Computed values

According to r2SCAN meta-GGA, an In atom (bonded to 5 O; to 6 O without the defect; 2.70 Å from the defect) at an O vacancy holding one H (charge -1; as H on metal; the missing O was bonded to 4 In; nearest metals In at 1.9 Å, In at 1.9 Å, In at 2.2 Å, In at 2.7 Å and In at 3.9 Å) in non-crystalline In–Ga–Zn oxide with [In]:[Ga]:[Zn] = 4:1:1 (remark: such values missed their lab check, which had only other elements; a learned potential made the glass; it may ionize in a larger cell; metals trap two of the electrons, and in HSE06 such forms are almost never as stable as charge +1) has a C_Q(¹¹⁵In) of -186 MHz and an EFG asymmetry parameter η of 0.46.
At the optB88-vdW//rev-vdW-DF2 level, AlI3 adsorbed on Al/Ni-terminated NiAl(110) precovered with 3.2 CH2CHCH2 per nm² (0.94 nm² cell) (remark: the same calculation in rev-vdW-DF2 missed its lab check on clean surfaces; the layer rearranges into a higher form than its reference, and a lower one may exist) shows an adsorption energy E_ads (negative = bound) of -1.72 eV.